| crystal | symmetry | functional | calculated Eg [eV] |
|---|---|---|---|
| LuInO3 | Ibca, orthorhombic | HSE06 hybrid DFT | 3.60 |
| MgCdZn2Te4 | I-42m, tetragonal | HSE06 hybrid DFT | 2.18 |